DFT results

formula & space group & case & method & N(E) within ~0.2 eV of E_F [states/eV per atom] & spin polarization near the Fermi level [%] & highest spin magnetic moment among all atomic sites [μ_B] \\
\hline
TaMnCo2(110) surface & No. 225 & 6.2 Å film & HISS & 0.329 & 57.53 & 4.261 \\